DFT results

orthorhombic Al₂Cu₃Ba (space group Cmcm) by DFT-r2SCAN => mean Bader charge (Ba) 1.20 e, mean Bader charge (Cu) -1.20 e, mean Bader charge (Al) 1.20 e
monoclinic Mg₅CaCl₁₂ (space group C2/m) by r2SCAN+rVV10 => hole density of states mass 2.8 m_e, effective density of valence states at 300 K 1.2e+20 per cm³, distance to the next valence band 0.23 eV